Simulation summary

compound & symmetry & theory & result \\
\hline
Mn$_2$Ba$_3$S$_7$ & I4/mmm & r²SCAN+SOC & magnetic anisotropy constant -0.21 MJ/m³; magnetic anisotropy energy -0.18 meV per magnetic atom; spin magnetisation 0.26 T \\
RbFe(SeO4)2 & P321 & r²SCAN+SOC & magnetic anisotropy constant -0.060 MJ/m³; magnetic anisotropy energy -0.072 meV per magnetic atom; spin magnetisation 0.30 T \\
ZnCuCoTi & F$\bar{4}$3m & r²SCAN+SOC & magnetic anisotropy constant -0.22 MJ/m³; magnetic anisotropy energy -0.072 meV per magnetic atom \\
CrAlGaF$_6$ & C2 & r²SCAN+SOC & magnetic anisotropy constant 0.50 MJ/m³; magnetic anisotropy energy 0.42 meV per magnetic atom; magnetic anisotropy field 3.7 T; magnetic hardness parameter 2.30; bound on the energy product 24 kJ/m³; spin magnetisation 0.35 T \\